{"formula": "K2GeTe4", "sg": "P21/c", "xc": "HSE06 hybrid DFT", "calculated E_gap [eV]": 1.70}
{"formula": "Ba2ZnO3", "sg": "C2/c", "xc": "r2SCAN+rVV10", "formation energy per atom [eV atom⁻¹]": -2.52}